First-principles data

According to r2SCAN, the point defect Te(As) in Al3AsInPSb2 [Pmm2, #25] (site fraction 1/4) has a theoretical maximum bandgap in the neighbourhood of the Fermi energy of 0.881 eV and a theoretical energy gap between occupied and unoccupied states of 0.000 eV.

According to rev-vdW-DF2, HfSe2Te2Zr [P-3m1, #164] (remark: doubtful) has a DOS within ~0.4 eV of EF of 0.265 states/eV per atom.

According to PBE, FeRuSe2Zr2 [R3m, #160] has an a of 4.223 angstrom and a cell parameter along the c axis of 20.82 angstrom.

At the LDA level, a 2D form of S4SnTi [Cm, #8] (1 monolayer) (remark: doubtful) shows an E_vac − EF of 6.49 eV.

At the MACE-MPA-0 (machine-learned potential) level, the point defect O(N) (site 3 of 4) in ordered In0.75Al0.25N [Cm, #8] (site fraction 1/16) shows a substitution energy of -2.73 eV.

According to PBE0@PBE, the (110) surface of Na2PtH6 [Fm-3m] (10.2 Å film) has a VBM depth below vacuum of 7.35 eV.

According to r2SCAN, ordered Zn0.75Cd0.25O [P-43m, #215] has a volume per atom of 12.8 A^3/atom.

According to r2SCAN, Na3LiC2O6 [Cm] (remark: doubtful: the cell isn't fully relaxed) has a theoretical band gap of 4.76 eV.

At the PBEsol level, a 2D form of Mo3Se6Te2W (remark: doubtful) shows a conduction band minimum below the vacuum level of 3.59 eV.

At the PBEsol level, a (001)-oriented surface of pyrite-type CdS2 [Pa-3, #205] (15.7 Å thin film) shows a VBM depth below vacuum of 4.94 eV.

According to HSE06, ZrSnS4 [P3m1] has a theoretical maximum bandgap in the neighbourhood of the Fermi energy of 1.869 eV and a theoretical energy gap between occupied and unoccupied states of 1.869 eV.

At the PBE level, the point defect V(Ta)^{0} in B2TaZr [R-3m, #166] (28-atom cell, μi = μi(pure element)) shows an energy of formation of 7.26 eV.

At the BLYP level, Ag3NaSSb4Se7 [R3m, #160] (remark: doubtful: it includes the strain energy of another functional's geometry) shows an enthalpy of mixing ΔH_mix from the R3m end members Ag4Sb4Se7S and Na4Sb4Se7S of 3.393 meV atom⁻¹.

At the vdW-DF-C09 level, HfSeTe [P3m1] shows a DOS within ~0.2 eV of EF of 0.205 states/eV per atom and a mean Fermi speed of 4.145 10⁵ m/s.

At the WC level, Be3LaYAs4 [P-6m2] shows an elastic stiffness constant C33 of 114.3 GPa and an elastic stiffness constant C44 of 25.80 GPa.

According to PBE+D3(BJ), a 2D form of BiI6Sb [P312, #149] (1 monolayer) has a ΔHf of -0.65 eV per atom.

According to PBE, the (10-11) surface of AuAg2 [P-3m1] (9.6 Å film) has an avg. NN distance rNN of 2.896 angstrom, a distance between the top and bottom atomic planes of the slab of 7.202 angstrom and a shortest interatomic distance of 2.867 angstrom.

At the r2SCAN level, ordered Rb0.5Na0.5F [P4/mmm, #123] (remark: doubtful) shows a hole effective mass (harmonic mean over directions) of 1.983 m₀.

When GaP (F-43m) is measured, the surface energy is 2.6 J/m² (single crystal, (100) face, indentation bend fracture). According to PBE, a (11-20)-oriented surface of wurtzite GaP [P63mc, #186] (3.9 Å thin film) has a surface formation energy of 0.53 J m-2.

At the RPBE level, AlInO3 [R3c] shows a conduction-band effective mass of 0.29 m₀.

According to PBEsol, the point defect V(Si)^{0} (next to 1 Ge and 3 Si) in ordered Sn0.3Ge0.4Si0.3 [Cm, #8] (30-atom cell, μi = μi(pure element)) (remark: doubtful) has an energy of formation of 0.81 eV.

At the PBEsol level, the point defect Al(Ga) in GaN3Sc2 [P-3m1, #164] (site fraction 1/4) shows a substitution energy of -2.15 eV.

According to SevenNet-0 (machine-learned potential), Hf2Zr4C3N3 [C2/m] has a min. optical phonon freq. at Γ (imag. as negative) of 113.4 cm-1.

According to LDA, a (110) film of TiZn (about 9 Å thick) has a theoretical band gap of 0.00 eV.

At the PBEsol level, a (110)-oriented surface of CdCo2Si [P4/mmm, #123] (3.9 Å thin film) shows an E_vac − EF of 4.62 eV.

According to rev-vdW-DF2, a sheet of ScSb3Se2Te4 [Pm] (1 layer) has a cleavage energy Ecl of 0.35 J m-2.

At the revPBE level, a (100)-oriented surface of NiSi2Ti [Pmn21, #31] (3.8 Å thin film) shows a DOS within ~0.2 eV of EF of 0.629 states/eV per atom.

According to HSE06, a 2D form of AsGeSe [Pnna, #52] (1 monolayer) has a theoretical band gap of 2.78 eV.

At the r2SCAN level, the point defect V(Ga)^{0} in AlGaMgO4 [Imma, #74] (simulation box of 28 atoms) shows a net spin magnetisation per cell of 3 μB and a highest spin magnetic moment among all atomic sites of 0.389 μB.

At the PBE level, a (001)-oriented surface of orthorhombic GeNi (5.8 Å thin film) shows an E_vac − EF of 4.35 eV.

According to r2SCAN+SOC, a (001)-oriented slab of NiSi (approximately 8 Å thick) has a DOS within ~0.2 eV of EF of 0.401 states/eV per atom.

According to SevenNet-l3i5 (machine-learned potential), a (10-10)-oriented surface of SeV [P63/mmc, #194] (15.8 Å thin film) has a surface formation energy of 0.57 J m-2.